Simulation summary

formula; symmetry; case; method; remark; surface energy γ [J/m^2]
Lu2Ir3B6; Cmmm; (110) surface; r2SCAN; -; 2.09
monoclinic Ag2HgGeS4; Pc, No. 7; (1 0 0) face; r²SCAN+rVV10; -; 0.48
TiRu4Al3; I4/mmm; (001) surface; RPBE; -; 2.35
hexagonal MnBe2; P63/mmc, No. 194; (11-21) face; r2SCAN; -; 2.81
cubic Y7Pd8AuBi8; F-43m, No. 216; (1 0 0) face; r2SCAN; -; 0.91
orthorhombic Y2ReC2; Pnma, No. 62; (0 1 0) face; r²SCAN+rVV10; -; 1.67
LiMg2Ga; Fm-3m; (111) surface; r2SCAN; -; 0.69
LiRh2Sb; Fm-3m; (331) surface; r2SCAN; -; 1.30
orthorhombic La3ZnO; Imma, No. 74; (0 3 1) face; r²SCAN+rVV10; perhaps lowered by a distortion; 1.08
rhombohedral Sr3Ta4O12F2; R-3m, No. 166; (10-11) face; r2SCAN; may be polar; 1.88
A15 Nb3Te; -; (1 0 0) face; r²SCAN+rVV10; -; 2.20
triclinic Cu23Ag17; P1, No. 1; (0 1 0) face; RPBE; -; 0.74
orthorhombic La4Ni3Ir; Pmm2, No. 25; (1 1 1) face, NSP calculation; LDA; -; 1.05
tetragonal Tc5Si3; I4/mcm, No. 140; (1 0 1) face; r2SCAN; -; 2.15
D022 TiAl3; -; (1 1 0) face; r2SCAN; -; 1.88
tetragonal Hf3Si; P42/n, No. 86; (2 1 0) face; r2SCAN; -; 2.17